Calculated properties

| formula | symmetry | method | result |
|---|---|---|---|
| Ca7Al3N2 | Cmmm | r2SCAN | states at the Fermi level per eV per atom of its element (Ca 3d) 0.31; states at the Fermi level per eV per atom of its element (Al 3p) 0.91; states at the Fermi level per eV per atom of its element (N 2p) 0.092 |
| ZrCo4Ga3 | R-3m | r2SCAN | states at the Fermi level per eV per atom of its element (Zr 4d) 0.26; states at the Fermi level per eV per atom of its element (Co 3d) 0.32; states at the Fermi level per eV per atom of its element (Ga 4s) 0.024; states at the Fermi level per eV per atom of its element (Ga 4p) 0.12 |